Simulation summary

When a Ga atom (bonded to 4 O; 3.67 Å from the defect) at interstitial H (charge -1; as a hydroxyl; nearest metals Ga at 2.4 Å, Zn at 2.5 Å, In at 3.1 Å, Ga at 3.4 Å and Zn at 3.7 Å) in a-InGaZnO (In:Ga:Zn = 1:3:2) is calculated with r2SCAN meta-GGA (remark: such values missed their lab check; a learned potential made the glass; it may ionize in a larger cell; metals trap two of the electrons, and in HSE06 such forms are almost never as stable as charge +1), the quadrupole coupling C_Q of ⁷¹Ga is -10.3 MHz and the field-gradient asymmetry η is 0.47.

When a Ga atom (bonded to 4 O at 1.81 to 1.92 Å) in amorphous Ga2O3 (a-Ga2O3) (undefected host, quenched structure no. 3) is calculated with HSE06 on r²SCAN geometries (remark: such values missed their lab check; a learned potential made the glass), the quadrupole coupling C_Q of ⁷¹Ga is -20.5 MHz.

We ran HSE06 on r²SCAN geometries on a Ga atom (bonded to 4 O; 3.39 Å from the defect) at interstitial H (charge -1; as H on metal; nearest metals Zn at 1.6 Å, Ga at 1.8 Å, Ga at 2.7 Å, Ga at 3.4 Å and Ga at 3.4 Å) in amorphous In-Ga-Zn oxide (In:Ga:Zn = 1:4:1) (remark: such values missed their lab check; a learned potential made the glass; usually not the lowest form at this charge) and found that its quadrupole coupling C_Q of ⁷¹Ga is 11.7 MHz.

We ran r2SCAN meta-GGA on a Ga atom (bonded to 5 O; 3.85 Å from the defect) at an O vacancy holding two H (charge +2; as one H on metal and a hydroxyl; the missing O was bonded to 2 In, 1 Ga and 1 Zn; nearest metals Ga at 2.0 Å, In at 2.2 Å, Zn at 2.5 Å, In at 2.5 Å and Zn at 3.2 Å) in amorphous InGaZnO4 (a-InGaZnO4) (remark: such values missed their lab check; a learned potential made the glass) and found that its quadrupole coupling C_Q of ⁷¹Ga is -15.6 MHz and its field-gradient asymmetry η is 0.24.

We ran r2SCAN meta-GGA on a Ga atom (bonded to 4 O; 3.71 Å from the defect) at interstitial H (charge -1; as H on metal; nearest metals In at 1.9 Å, In at 2.0 Å, Ga at 2.8 Å, Ga at 3.0 Å and In at 3.3 Å) in amorphous In-Ga-Zn oxide (In:Ga:Zn = 2:2:1) (remark: such values missed their lab check; a learned potential made the glass; usually not the lowest form at this charge) and found that its quadrupole coupling C_Q of ⁷¹Ga is 20.1 MHz and its field-gradient asymmetry η is 0.32.

When a Ga atom (bonded to 4 O at 1.83 to 1.91 Å) in In-Ga-O in the amorphous phase (In:Ga at. ratio 1:1) (undefected host, quenched structure no. 2) is calculated with HSE06 on r²SCAN geometries (remark: such values missed their lab check; a learned potential made the glass), the quadrupole coupling C_Q of ⁷¹Ga is -20.7 MHz.

We ran r²SCAN with semicore states on a Ga atom (bonded to 5 O at 1.83 to 2.00 Å) in Ga-Zn-O in the amorphous phase (Ga:Zn at. ratio 5:1) (undefected host, quenched structure no. 1) (remark: such values missed their lab check; a learned potential made the glass) and found that its quadrupole coupling C_Q of ⁷¹Ga is -8.4 MHz.

We ran LAK on r²SCAN geometries on a Ga atom (bonded to 5 O; to 4 O without the defect; 3.68 Å from the defect) at interstitial H (charge -1; as H on metal; nearest metals Ga at 1.6 Å, Zn at 1.8 Å, Zn at 2.8 Å, Ga at 2.9 Å and Ga at 2.9 Å) in Ga-Zn-O in the amorphous phase (Ga:Zn at. ratio 1:2) (remark: such values missed their lab check; a learned potential made the glass; usually not the lowest form at this charge) and found that its quadrupole coupling C_Q of ⁷¹Ga is 15.6 MHz.

When a Ga atom (bonded to 4 O; 3.74 Å from the defect) at interstitial H (charge -1; as H on metal; nearest metals Zn at 1.6 Å, Ga at 1.8 Å, In at 3.1 Å, Ga at 3.2 Å and Ga at 3.2 Å) in a-InGaZnO (In:Ga:Zn = 1:2:1) is calculated with LAK on r²SCAN geometries (remark: such values missed their lab check; a learned potential made the glass; usually not the lowest form at this charge), the quadrupole coupling C_Q of ⁷¹Ga is -17.8 MHz.

We ran HSE06 on r²SCAN geometries on a Ga atom (bonded to 5 O; to 4 O without the defect; 3.61 Å from the defect) at interstitial H (charge -1; as H on metal; nearest metals Zn at 1.7 Å, Zn at 1.8 Å, Zn at 1.9 Å, Ga at 3.1 Å and Ga at 3.5 Å) in Ga-Zn-O in the amorphous phase (Ga:Zn at. ratio 2:1) (remark: such values missed their lab check; a learned potential made the glass; usually not the lowest form at this charge; includes a lasting rearrangement of the glass; the sign means little, as η is near 1) and found that its quadrupole coupling C_Q of ⁷¹Ga is 15.8 MHz.

We ran HSE06 on r²SCAN geometries on a Ga atom (bonded to 5 O at 1.88 to 1.98 Å) in In-Ga-O in the amorphous phase (In:Ga at. ratio 3:1) (undefected host, quenched structure no. 3) (remark: such values missed their lab check; a learned potential made the glass) and found that its quadrupole coupling C_Q of ⁷¹Ga is 7.7 MHz.

When a Ga atom (bonded to 4 O; 3.46 Å from the defect) at interstitial H (charge -1; as H on metal; nearest metals Zn at 1.5 Å, Ga at 2.1 Å, In at 2.6 Å, In at 3.2 Å and Ga at 3.5 Å) in a-InGaZnO (In:Ga:Zn = 2:1:1) is calculated with LAK on r²SCAN geometries (remark: such values missed their lab check; a learned potential made the glass; usually not the lowest form at this charge), the quadrupole coupling C_Q of ⁷¹Ga is 34.4 MHz.